First-principles data

With r2SCAN meta-GGA, we obtain for a barium-on-hafnium substitution in baddeleyite-type HfO2 (remark: the host may rearrange around Ba_Hf(0)) a metastable charge-state transition level (−/0) referenced to the VBM of 0.71 eV.

With HSE06 hybrid DFT, we obtain for Ba on Zr's site in monoclinic ZrO2 (P21/c) a metastable charge-state transition level (2−/−) referenced to the VBM of 1.44 eV and a metastable charge-state transition level (2−/−) under the CBM of 3.76 eV.

With r2SCAN with HSE06 band edges, we obtain for interstitial H in Ba3Y2O6 (I4/mmm) a charge-state transition level (−/+) referenced to the VBM of 2.37 eV and a charge-state transition level (−/+) under the CBM of 1.62 eV.

Calculations on Mo6SbS8 (R-3, #148) with r2SCAN meta-GGA yield a formation energy per atom of -0.7 eV/atom.

With r2SCAN meta-GGA, we obtain for a dilute Mo impurity in perovskite CaRuO3 (remark: it replaces Ru) an enthalpy of solution at saturation of 0.76 eV, a ΔV of 1.9 Å³ per solute atom and an impurity moment μ_imp of -0.2 Bohr magnetons.

With r2SCAN meta-GGA, we obtain for Sc3FeSi3(20-1) (C2/m, #12) (terminated by Sc over Sc2Si) a local moment on the iron atoms nearest the surface of 1.73 Bohr magnetons.

With HSE06 hybrid DFT, we obtain for the (100) surface of RbF·H2O (Pnma) (ending in Rb over F, from the bulk band edges) a CBM depth below vacuum of -0.8 eV.

With r2SCAN with HSE06 band edges, we obtain for Hg vacancy in HgZnS2 (Cm) (site 2a at 0 0 0, in the growth that favours it most) (remark: further charges may be stable) a formation energy for E_F in the middle of the band gap of 1.49 eV.